{"formula": "ScPb₂NbO₆", "sg": "Pmm2", "xc": "GGA-PBE", "formation energy [eV/atom]": -2.26}
{"formula": "MgAs₂O₆", "sg": "Cmmm", "xc": "GGA-PBE", "remark": "doubtful: it includes the strain energy of another functional's geometry", "formation energy [eV/atom]": -1.28}
{"formula": "W₂S₃Te", "sg": "Pmn2₁", "xc": "PET-MAD-S 1.6 (machine-learned potential)", "remark": "doubtful: it includes the strain energy of another functional's geometry", "formation energy [eV/atom]": -0.71}
{"formula": "W2F5", "sg": "Imma", "xc": "GGA-PBE", "remark": "doubtful: a missing or small moment may come from starting with too little spin, or none", "formation energy [eV/atom]": -1.31}
{"formula": "Pb₅S₄Se", "sg": "I4/mmm", "xc": "WC", "remark": "doubtful: it includes the strain energy of another functional's geometry", "formation energy [eV/atom]": -0.55}
{"formula": "BeFe₅O₈", "sg": "F4̄3m", "xc": "PBE+U", "formation energy [eV/atom]": -1.79}
{"formula": "Ga₂NP", "sg": "P4̄m2", "xc": "PBE+D3(BJ)", "remark": "doubtful: it includes the strain energy of another functional's geometry", "formation energy [eV/atom]": -0.26}
{"formula": "PdAgCuIn", "sg": "P3m1", "xc": "PET-OMat-S (machine-learned potential)", "formation energy [eV/atom]": 0.00}